Computed values

compound	space group	method	result	lab value
Zr2Ni9Ga	P4/mmm	r2SCAN meta-GGA	saturation magnetisation μ_0M_s 0.037 T; electron spin polarisation at εF -74 %	-
YbCu2Mo3O12	P21/m	r2SCAN+U	saturation magnetisation μ_0M_s 0.096 T; electron spin polarisation at εF -100 %	-
Cs2RbNiBr6	P-3m1	r2SCAN+U+rVV10	saturation magnetisation μ_0M_s 0.030 T; electron spin polarisation at εF 100 %	-
NiPd3Zn	C2/m	r2SCAN meta-GGA	saturation magnetisation μ_0M_s 0.21 T; electron spin polarisation at εF -38 %	-
L12 Fe3Pt	-	r2SCAN meta-GGA	saturation magnetisation μ_0M_s 2.08 T; electron spin polarisation at εF -77 %	saturation moment per atom 2.24 μB (Cu3Au type, 0 K, ordered state)
LiCr2F6	Pc	r2SCAN+U	saturation magnetisation μ_0M_s 0.80 T	-
Cs3LiPu2Cl9	P-3m1	r2SCAN+rVV10	saturation magnetisation μ_0M_s 0.28 T; electron spin polarisation at εF 100 %	-
Fe13Si3	Pm-3m	r2SCAN meta-GGA	saturation magnetisation μ_0M_s 2.00 T; electron spin polarisation at εF -51 %	-
Sr4Sb2N	I4/mmm	r2SCAN+rVV10	saturation magnetisation μ_0M_s 0.018 T; electron spin polarisation at εF -22 %	-
Rb3Ca(PO4)2	C2/m	r2SCAN meta-GGA	saturation magnetisation μ_0M_s 0.052 T	-
CoNi7Pt4	P-1	r2SCAN meta-GGA	saturation magnetisation μ_0M_s 0.72 T; electron spin polarisation at εF -66 %	-
Na3Cr3USe8	R-3m	r2SCAN meta-GGA	saturation magnetisation μ_0M_s 0.37 T	-
NaSrTiF6	P212121	r2SCAN+U	saturation magnetisation μ_0M_s 0.088 T	-
Co2Ni4Pd3	C2/m	r2SCAN meta-GGA	saturation magnetisation μ_0M_s 0.85 T; electron spin polarisation at εF -73 %	-
CeCu2NpO2S2	P4mm	r2SCAN meta-GGA	saturation magnetisation μ_0M_s 0.45 T	-
BiCu3O2(SeO3)2Cl	Pmmn	r2SCAN+rVV10	saturation magnetisation μ_0M_s 0.16 T	-
Ni5Sn	Cmmm	r2SCAN meta-GGA	saturation magnetisation μ_0M_s 0.34 T; electron spin polarisation at εF -61 %	-
LaCuP	P-6m2	r2SCAN meta-GGA	saturation magnetisation μ_0M_s 0.12 T; electron spin polarisation at εF -42 %	-
MgCoSn2V3(PO4)6	P1	r2SCAN+U	saturation magnetisation μ_0M_s 0.20 T	-
RbNaNpBr6	P-31c	r2SCAN+rVV10	saturation magnetisation μ_0M_s 0.10 T	-
Mn2FeB2	Cmmm	r2SCAN meta-GGA	saturation magnetisation μ_0M_s 1.72 T; electron spin polarisation at εF -5 %	-
Ti5Au6Al	Immm	r2SCAN meta-GGA	saturation magnetisation μ_0M_s 0.29 T; electron spin polarisation at εF 19 %	-
MnGeTe3	R-3	r2SCAN+rVV10	saturation magnetisation μ_0M_s 0.33 T; electron spin polarisation at εF 100 %	-
Zn9Mn3(PO4)8	P-1	r2SCAN+U	saturation magnetisation μ_0M_s 0.089 T	-